Calculated properties

chlorine incorporated in place of oxygen in a low-density amorphous InGaZnO₄ network (mass density 4.75 g/cm³) was studied in HSE06 hybrid DFT (remark: a learned potential made the glass; not checked against measurements; the sites that gave a value needn't be typical), where its standard deviation over sites of the Fermi level, counted upwards from the conduction band minimum, at which the ion takes two electrons and parts into a neutral O vacancy and a distant ion (charge +1) equals 0.22 eV. Within DD-PBE0, F on O's site in amorphous Ga-Zn oxide (Ga:Zn = 1:5) (remark: a learned potential made the glass; not checked against measurements) is found to have a standard deviation over sites of the Fermi level, counted upwards from the conduction band minimum, at which the ion takes two electrons and parts into a neutral O vacancy and a distant ion (charge +1) of 0.20 eV. Within HISS, the Cl-for-O substitution in amorphous Ga-Zn oxide with 5 Ga to every 1 Zn (remark: a learned potential made the glass; not checked against measurements) is found to have a standard deviation over sites of the Fermi level, counted upwards from the conduction band minimum, at which the ion takes two electrons and parts into a neutral O vacancy and a distant ion (charge +1) of 0.31 eV. Within HISS, the Cl-for-O substitution in amorphous In-Zn oxide with 5 In to every 1 Zn (remark: a learned potential made the glass; not checked against measurements; the sites that gave a value needn't be typical; some of the neutral vacancies are shallow in r2SCAN, and may ionise in a larger cell) is found to have a standard deviation over sites of the Fermi level, counted upwards from the conduction band minimum, at which the ion takes two electrons and parts into a neutral O vacancy and a distant ion (charge +1) of 0.59 eV.